Simulation summary

DFT (r2SCAN) run on interstitial O in amorphous InGaZnO4 (cooled at 270 K/ps), at a site where it rests at charge 0 as a peroxide ion, with O bonded to Zn at 2.00 Å, In at 2.09 Å, and O bonded to In at 2.12 Å, Zn at 2.27 Å, Zn at 2.32 Å (remark: a learned potential made the glass; not checked against measurements, and a related check on crystals missed; a single hole may be bound too weakly; one site in one model; includes a lasting rearrangement of the glass) finished: (−1/−2) defect level below the bottom of the conduction band = 0.41 eV, (−1/−2) defect level above the top of the valence band = 0.72 eV